| Formula | System | Theory | Remark | Result |
|---|---|---|---|---|
| the reaction MoOCl4* → MoCl4* + O* on Mo(110) precovered with 14.3 Al per nm² | 1.12 nm² cell | harmonic transition-state theory on RPBE//rev-vdW-DF2 | it may split as it lands; the saddle has no imaginary mode on a rigid slab; may be too fast, as any rise to the separated fragments isn't counted | base-10 logarithm of the forward reaction rate constant in s⁻¹ at 200 °C 7.3; base-10 logarithm of the forward reaction rate constant in s⁻¹ at 300 °C 8.2; base-10 logarithm of the forward reaction rate constant in s⁻¹ at 400 °C 8.9 |
| bond-breaking step CH₃OH* → CH₃O* + hydrogen adatom on ruthenium (0001) with a preadsorbed CO density of 9.8 nm⁻² | supercell area of 1.02 nm² | harmonic transition-state theory on RPBE//rev-vdW-DF2 | the barrier may be too high, as the path starts above the reactants' lowest state | base-10 logarithm of the forward reaction rate constant in s⁻¹ at 200 °C 3.2; base-10 logarithm of the forward reaction rate constant in s⁻¹ at 300 °C 4.9; base-10 logarithm of the forward reaction rate constant in s⁻¹ at 400 °C 6.1; log₁₀(k_−1/s⁻¹), reverse step, per site with θ = 1 for each reacting adsorbate, T = 300 °C 2.6 |
| reaction Rh(EtCp)(cod)* + O* → Rh(EtCp)* + cyclo[CH(O)CH2CH2CHCHCH2CH2CH]* on Rh(100) | cod: 1,5-cyclooctadiene | harmonic transition-state theory on RPBE//rev-vdW-DF2 | an adsorbed state has a lower form, perhaps behind a barrier; only an estimate, as no saddle converged | lg(kf/s⁻¹) at 200 °C, site-normalised, unit coverages -30.8; lg(kf/s⁻¹) at 300 °C, site-normalised, unit coverages -23.1; lg(kf/s⁻¹) at 400 °C, site-normalised, unit coverages -17.6 |
| the reaction Si2H6* → SiH3SiH2* + H* on Ru/Si-terminated CsCl-type RuSi(110) precovered with 3.1 PF3 per nm² | 0.97 nm² cell | harmonic transition-state theory on optB88-vdW//rev-vdW-DF2 | the same calculation in rev-vdW-DF2 missed its lab check on clean surfaces' barriers; an adsorbate has partly split; it may split as it lands | base-10 logarithm of the forward reaction rate constant in s⁻¹ at 200 °C 4.8; base-10 logarithm of the forward reaction rate constant in s⁻¹ at 300 °C 6.2; base-10 logarithm of the forward reaction rate constant in s⁻¹ at 400 °C 7.3 |
| the reaction WBr5* → WBr4* + Br* on Si-terminated tetragonal WSi2(112) precovered with 4.8 CH3 per nm² | 1.24 nm² cell | harmonic transition-state theory on r²SCAN+rVV10//rev-vdW-DF2 | the same calculation in rev-vdW-DF2 missed its lab check on clean surfaces' barriers; the surface itself rearranges; the layer rearranges into a higher form than its reference, and a lower one may exist; may be too fast, as any rise to the separated fragments isn't counted | base-10 logarithm of the forward reaction rate constant in s⁻¹ at 200 °C 8.9; base-10 logarithm of the forward reaction rate constant in s⁻¹ at 300 °C 9.6; base-10 logarithm of the forward reaction rate constant in s⁻¹ at 400 °C 10.1 |
| the reaction Ir(CH2CHCHCH2)(Cp)* → Ir(Cp)* + CH2CHCHCH2* on Ir(211) precovered with 7.7 CO per nm² | 1.82 nm² cell | harmonic transition-state theory on r²SCAN+rVV10//rev-vdW-DF2 | the same calculation in rev-vdW-DF2 missed its lab check on clean surfaces' barriers; the saddle has no imaginary mode on a rigid slab; may be too fast, as any rise to the separated fragments isn't counted | base-10 logarithm of the forward reaction rate constant in s⁻¹ at 200 °C 9.9; base-10 logarithm of the forward reaction rate constant in s⁻¹ at 300 °C 10.4; base-10 logarithm of the forward reaction rate constant in s⁻¹ at 400 °C 10.8; decadic logarithm of the reactive sticking coefficient at 300 °C in the absence of blocking by the layer 0.0 |
| CH₃CH(CH₃)NCHCHNC(CH₃)CH₃* → CH₃C(CH₃)NCHCH* + CH₃CH(CH₃)N* on Al-terminated Ni₂Al₃(10-11) | - | harmonic transition-state theory on RPBE//rev-vdW-DF2 | - | base-10 logarithm of the forward reaction rate constant in s⁻¹ at 200 °C 1.8; base-10 logarithm of the forward reaction rate constant in s⁻¹ at 300 °C 3.8; base-10 logarithm of the forward reaction rate constant in s⁻¹ at 400 °C 5.2; log₁₀(k_−1/s⁻¹), reverse step, per site with θ = 1 for each reacting adsorbate, T = 300 °C -2.2 |
| reaction Al(CH3CH(CH2)CH3)Cl* → Al(CH3CH(CH2)CH3)* + Cl* on Al/Cu-terminated η2-CuAl(001) (axes b < c < a) | - | harmonic transition-state theory on optB88-vdW//rev-vdW-DF2 | the same calculation in rev-vdW-DF2 missed its lab check on barriers | base-10 logarithm of the forward reaction rate constant in s⁻¹ at 200 °C 8.2; base-10 logarithm of the forward reaction rate constant in s⁻¹ at 300 °C 9.0; base-10 logarithm of the forward reaction rate constant in s⁻¹ at 400 °C 9.6; log₁₀(k_−1/s⁻¹), reverse step, per site with θ = 1 for each reacting adsorbate, T = 300 °C 9.3 |
| bond scission Si₂Cl₆* → SiCl₂SiCl₃* + Cl* on Ni/Si-terminated NiSi(111) bearing 1.9 coadsorbed dimethylaminopropoxide (dmap) per nm² | 1.54 nm² cell, dmap: 1-dimethylamino-2-propoxide | harmonic transition-state theory on rev-vdW-DF2 | this method missed its lab check on clean surfaces' barriers; the layer has a lower arrangement that the search missed; the saddle is mainly another motion than the bond's breaking; may be too fast, as any rise to the separated fragments isn't counted | base-10 logarithm of the forward reaction rate constant in s⁻¹ at 200 °C 7.0; base-10 logarithm of the forward reaction rate constant in s⁻¹ at 300 °C 7.8; base-10 logarithm of the forward reaction rate constant in s⁻¹ at 400 °C 8.5; decadic logarithm of the reactive sticking coefficient at 300 °C in the absence of blocking by the layer -4.7 |
| process Hf(NH)Br₃(a) → Hf(HBr)NBr₂(a) at the Hf/N-terminated HfN(100) surface | - | harmonic transition-state theory on RPBE//rev-vdW-DF2 | - | base-10 logarithm of the forward reaction rate constant in s⁻¹ at 200 °C -17.9; base-10 logarithm of the forward reaction rate constant in s⁻¹ at 300 °C -12.4; base-10 logarithm of the forward reaction rate constant in s⁻¹ at 400 °C -8.4; base-10 logarithm of the reverse reaction rate constant in s⁻¹ at 300 °C 13.1 |
| reaction Pt(Cp)* + O* → Pt(cyclo[CCHCHCHCH])* + OH* on Pt(111) | - | harmonic transition-state theory on rev-vdW-DF2 | this method missed its lab check on barriers | lg(kf/s⁻¹) at 200 °C, site-normalised, unit coverages 1.2; lg(kf/s⁻¹) at 300 °C, site-normalised, unit coverages 3.0; lg(kf/s⁻¹) at 400 °C, site-normalised, unit coverages 4.3 |
| CHNH* dissociation into CH* + NH* on the silicon-terminated (210) surface of HfSi (b < c < a setting) | - | harmonic transition-state theory on r²SCAN+rVV10//rev-vdW-DF2 | the same calculation in rev-vdW-DF2 missed its lab check on barriers | base-10 logarithm of the forward reaction rate constant in s⁻¹ at 200 °C 3.1; base-10 logarithm of the forward reaction rate constant in s⁻¹ at 300 °C 4.9; base-10 logarithm of the forward reaction rate constant in s⁻¹ at 400 °C 6.2; log₁₀(k_−1/s⁻¹), reverse step, per site with θ = 1 for each reacting adsorbate, T = 300 °C -6.1 |